Calculated properties

## BaAg2SnTe2SSe (space group P1)
MACE-MPA-0 (machine-learned potential) results
remark: doubtful: the cell and its end members may not have kept one structure
enthalpy of mixing ΔH_mix from the P1 end members BaAg2SnS3Se and BaAg2SnTe3Se: 10.83 meV per atom